Simulation summary

R3m InGaZnO4 with 11.1% of the In atoms replaced by W (1.4×10²¹ cm⁻³), crystal with separate Ga and Zn layers, neutral dopants in a periodic supercell, undoped r2SCAN lattice parameters, Cs site symmetry, without SOC / r2SCAN (remark: not checked against measurements; its carriers are neither clearly free nor bound) / proportion of the CBM wavefunction residing on W 5.4 % / Ec(minority spin) − Ec(majority spin) 0.083 eV
dissociation of adsorbed SiH4 into adsorbed SiH3 and H on Ni/Si-terminated NiSi(111) at a preadsorbed Si coverage of 2.6 nm⁻², supercell area of 1.16 nm² / rev-vdW-DF2 (remark: this method missed its lab check on clean surfaces' barriers; the clean surface's value is doubtful; it binds differently on the clean surface) / coverage-induced shift of the transition-state energy from its clean-surface value, both relative to the gas phase 0.14 eV
otherwise H-covered 4H-SiC(0001) with bilayer steps, reaction H(g) + CH3* → CH2* + H2(g) (abstraction by a radical) at a surface C atom at a step's edge, a neighbouring C bears H, 2.62 nm² cell / transition-state theory on ωB97M-V//r2SCAN+rVV10 with a CCSD(T) cluster correction (remark: r2SCAN+rVV10 missed its lab check on barriers) / log10 of the rate in s⁻¹ per unoccupied site for gas-phase reactant at 1 Torr crossing the barrier at 1100 °C 3.9 / log10 of the rate in s⁻¹ per unoccupied site for gas-phase reactant at 1 Torr crossing the barrier at 1350 °C 4.1 / log10 of the rate in s⁻¹ per unoccupied site for gas-phase reactant at 1 Torr crossing the barrier at 1600 °C 4.3
low quartz (SiO2), substitutional Br impurity at the O site, q = +1 / r2SCAN (remark: such values missed their lab check) / initial-state chemical shift of the O 1s binding energy with respect to the defect-free host, averaged over 2 atoms located 2.9 Å from the center of the defect 1.29 eV / O 1s binding energy shift from the defect-free crystal in the initial-state approximation, for one atom 3.0 Å from the defect centre (lower value of 2 site types at this distance) 0.69 eV / initial-state O 1s core-level shift (CLS, binding-energy scale) from pristine bulk for one atom in the shell 3.0 Å from the defect center, higher in value of the shell's 2 site classes 1.44 eV / O 1s EB(defective) − EB(pristine), initial state only, single atom, 3rd highest value of 3 kinds of site at 3.1 Å from the defect centre 0.74 eV / oxygen 1s initial-state chemical shift in binding energy, referenced to the perfect lattice, for the atom with the 2nd highest value among 3 distinct kinds lying 3.1 Å from the centre of the defect 0.89 eV / initial-state O 1s ΔBE referenced to the defect-free host (1 atom, distance to defect center 3.1 Å, algebraic maximum over 3 nonequivalent sites at that distance) 1.33 eV
TaC (Fm-3m), N randomly substituted for C, defect-to-lattice-site ratio 2.9:100, corresponding to 6% of the carbon positions / PBEsol / DOS at EF 0.32 states/(eV atom)
the reaction AlBr3* → AlBr2* + Br* on Mo(110) / RPBE//rev-vdW-DF2 (remark: the barrier may be too low, as DFT didn't follow the whole path; no saddle, as the path falls straight to the products; a reactant or product has no intact minimum) / apparent activation energy along the proposed path, relative to the reactant in the gas phase -1.57 eV
organosilicate glass (SiCOH) with two methyl groups to three Si (modelled as Si27C18O45H54), one CH4 molecule, at one cell's lowest site, centred 1.04 Å from the nearest atom of the undisturbed glass, closest contact H to H 2.46 Å / PBE0-D3(BJ) on r2SCAN+rVV10 geometries (remark: not checked against measurements; the glass is a bond-switching model) / energy of solution from the gas phase (negative if energetically favourable) -0.25 eV
clean (111) surface of Rh, reaction RuCp2 → Ru(C5H5)* + C5H5* (dissociative adsorption), 0.99 nm² supercell / r2SCAN+rVV10 (remark: crowded by its periodic images; r2SCAN+rVV10's magnetism here may be an artefact; the saddle covers only a later part of the step; the saddle may be that of another motion) / zero-point contribution to the forward activation energy, from the start of the path -0.02 eV / zero-point vibrational contribution to the energy of the activated complex, relative to the separated reactants -0.12 eV